First-principles data

At the optB88-vdW//rev-vdW-DF2 level, the reaction MoH2(EtCp)2(g) + 14 HCOOH(g) → Mo(s) + 28 CO(g) + 24 H2(g) (remark: this method missed its lab check, putting depositions too far uphill) shows a reaction energy from total electronic energies of 33.06 eV, a Gibbs free energy of reaction at 200 °C and 1 bar partial pressure of each gas of 2.47 eV, a Gibbs free energy of reaction at 300 °C and 1 bar partial pressure of each gas of -2.64 eV and a Gibbs free energy of reaction at 400 °C and 1 bar partial pressure of each gas of -7.79 eV. According to optB88-vdW//rev-vdW-DF2, the reaction Rh(acac)(cod)(g) + 3/4 AlH3(N(CH3)3)(g) → Rh(s) + 3/4 AlH3(g) + CH2CO(g) + 23/4 C2H4(g) + 3/4 HCN(g) + CO(g) (acac: acetylacetonate, cod: 1,5-cyclooctadiene) (remark: this method missed its lab check, putting depositions too far uphill) has a reaction energy from total electronic energies of 7.83 eV, a Gibbs free energy of reaction at 200 °C and 1 bar partial pressure of each gas of 0.92 eV, a Gibbs free energy of reaction at 300 °C and 1 bar partial pressure of each gas of -0.36 eV and a Gibbs free energy of reaction at 400 °C and 1 bar partial pressure of each gas of -1.63 eV. According to r2SCAN+rVV10//rev-vdW-DF2, the reaction Co(acac)3(g) + 13/2 SiH2Cl2(g) → CoSi2(s) + 9/2 SiCl2(g) + 9/2 C2H2(g) + 6 CO(g) + 21/2 H2(g) + 4 HCl(g) (acac: acetylacetonate) (remark: this method missed its lab check, putting depositions too far uphill) has a reaction energy from total electronic energies of 32.41 eV, a Gibbs free energy of reaction at 200 °C and 1 bar partial pressure of each gas of 14.71 eV, a Gibbs free energy of reaction at 300 °C and 1 bar partial pressure of each gas of 11.57 eV and a Gibbs free energy of reaction at 400 °C and 1 bar partial pressure of each gas of 8.42 eV. According to optB88-vdW//rev-vdW-DF2, the reaction Ru(dmpd)2(g) + 3 CH3CH(CH3)OH(g) → Ru(s) + 3 CH3C(CH3)O(g) + 7 C2H4(g) (dmpd: 2,4-dimethylpentadienyl) (remark: this method missed its lab check, putting depositions too far uphill) has a reaction energy from total electronic energies of 4.33 eV, a Gibbs free energy of reaction at 200 °C and 1 bar partial pressure of each gas of -1.40 eV, a Gibbs free energy of reaction at 300 °C and 1 bar partial pressure of each gas of -2.46 eV and a Gibbs free energy of reaction at 400 °C and 1 bar partial pressure of each gas of -3.51 eV. At the rev-vdW-DF2 level, the reaction Ni(iPr-dad)2(g) + Si2H6(g) → NiSi2(s) + iPr-dad(g) + CH3CHCH2(g) + CH2CCH2(g) + 2 HCN(g) + 5 H2(g) (iPr-dad: 1,4-diisopropyl-1,4-diazabutadiene) (remark: this method missed its lab check, putting depositions too far uphill) shows a reaction energy from total electronic energies of 4.95 eV, a Gibbs free energy of reaction at 200 °C and 1 bar partial pressure of each gas of -1.59 eV, a Gibbs free energy of reaction at 300 °C and 1 bar partial pressure of each gas of -2.76 eV and a Gibbs free energy of reaction at 400 °C and 1 bar partial pressure of each gas of -3.93 eV. At the rev-vdW-DF2 level, the reaction MoCl4(g) + 3 SiH4(g) → MoSi2(s) + SiCl4(g) + 6 H2(g) (remark: this method missed its lab check, putting depositions too far uphill) shows a reaction energy from total electronic energies of -4.50 eV, a Gibbs free energy of reaction at 200 °C and 1 bar partial pressure of each gas of -5.79 eV, a Gibbs free energy of reaction at 300 °C and 1 bar partial pressure of each gas of -6.02 eV and a Gibbs free energy of reaction at 400 °C and 1 bar partial pressure of each gas of -6.27 eV. According to optB88-vdW//rev-vdW-DF2, the reaction 3 MoCl4(g) + SiHCl3(g) + 7 H2(g) → Mo3Si(s) + 15 HCl(g) (remark: this method missed its lab check, putting depositions too far uphill) has a reaction energy from total electronic energies of 3.70 eV, a Gibbs free energy of reaction at 200 °C and 1 bar partial pressure of each gas of 1.34 eV, a Gibbs free energy of reaction at 300 °C and 1 bar partial pressure of each gas of 0.84 eV and a Gibbs free energy of reaction at 400 °C and 1 bar partial pressure of each gas of 0.34 eV. According to RPBE//rev-vdW-DF2, the reaction Co(acac)3(g) + Al(CH3CH(CH2)CH3)3(g) → CoAl(s) + 3 CH3C(CH2)CH3(g) + 3 CH3CCH(g) + 6 CO(g) + 6 H2(g) (acac: acetylacetonate) (remark: this method missed its lab check, putting depositions too far uphill) has a reaction energy from total electronic energies of 12.33 eV, a Gibbs free energy of reaction at 200 °C and 1 bar partial pressure of each gas of -1.35 eV, a Gibbs free energy of reaction at 300 °C and 1 bar partial pressure of each gas of -3.76 eV and a Gibbs free energy of reaction at 400 °C and 1 bar partial pressure of each gas of -6.17 eV. According to rev-vdW-DF2, the reaction Ir(C2H4)2(acac)(g) + 47/4 O2(g) → Ir(s) + 9 CO2(g) + 15/2 H2O(g) (acac: acetylacetonate) (remark: this method missed its lab check, putting depositions too far uphill) has a reaction energy from total electronic energies of -49.66 eV, a Gibbs free energy of reaction at 200 °C and 1 bar partial pressure of each gas of -51.67 eV, a Gibbs free energy of reaction at 300 °C and 1 bar partial pressure of each gas of -52.14 eV and a Gibbs free energy of reaction at 400 °C and 1 bar partial pressure of each gas of -52.61 eV. According to rev-vdW-DF2, the reaction Ru(CO)4(g) + 3 [AlH(CH3)2]2(g) → RuAl6(s) + 4 CO(g) + 3 H2(g) + 12 CH3(g) (remark: this method missed its lab check, putting depositions too far uphill) has a reaction energy from total electronic energies of 23.17 eV, a Gibbs free energy of reaction at 200 °C and 1 bar partial pressure of each gas of 12.21 eV, a Gibbs free energy of reaction at 300 °C and 1 bar partial pressure of each gas of 10.22 eV and a Gibbs free energy of reaction at 400 °C and 1 bar partial pressure of each gas of 8.26 eV. At the rev-vdW-DF2 level, the reaction 3/2 [RhCl(PF3)2]2(g) + 11/4 Si2H6(g) → Rh3Si4(s) + 6 PF3(g) + 3/2 SiCl2(g) + 33/4 H2(g) (remark: this method missed its lab check, putting depositions too far uphill) shows a reaction energy from total electronic energies of -3.09 eV, a Gibbs free energy of reaction at 200 °C and 1 bar partial pressure of each gas of -11.07 eV, a Gibbs free energy of reaction at 300 °C and 1 bar partial pressure of each gas of -12.55 eV and a Gibbs free energy of reaction at 400 °C and 1 bar partial pressure of each gas of -14.03 eV. According to r2SCAN+rVV10//rev-vdW-DF2, the reaction 2 Ni(PF3)4(g) + SiHCl3(g) + H2(g) → Ni2Si(s) + 8 PF3(g) + 3 HCl(g) (remark: this method missed its lab check, putting depositions too far uphill) has a reaction energy from total electronic energies of 6.04 eV, a Gibbs free energy of reaction at 200 °C and 1 bar partial pressure of each gas of 0.34 eV, a Gibbs free energy of reaction at 300 °C and 1 bar partial pressure of each gas of -0.73 eV and a Gibbs free energy of reaction at 400 °C and 1 bar partial pressure of each gas of -1.79 eV.